Calculated properties

Crystal; Space group; System; Theory; Result
Na3Mn2BiO6; C2, #5; +0.75% biaxial strain in the (001) plane; PBEsol+DMFT; "largest lasting magnetic moment of any d shell in the paramagnetic regime 3.916 Bohr magnetons; largest unscreened (instantaneous) d-shell local moment 3.987 Bohr magnetons"
CuCoSnSe4; Imma, #74; -; PBEsol+DMFT; "largest lasting magnetic moment of any d shell in the paramagnetic regime 0.146 Bohr magnetons; largest unscreened (instantaneous) d-shell local moment 1.345 Bohr magnetons"
NiWSe4; P2/c; -1.5% uniaxial strain along [100]; PBEsol+DMFT; "largest lasting magnetic moment of any d shell in the paramagnetic regime 0.198 Bohr magnetons; largest unscreened (instantaneous) d-shell local moment 1.082 Bohr magnetons; quasiparticle mass enhancement 1/Z 1.178"
Nb2WReTe8; Pmm2, #25; -; PBEsol+DMFT; "largest lasting magnetic moment of any d shell in the paramagnetic regime 0.270 Bohr magnetons; largest unscreened (instantaneous) d-shell local moment 1.756 Bohr magnetons; quasiparticle mass enhancement 1/Z 1.113"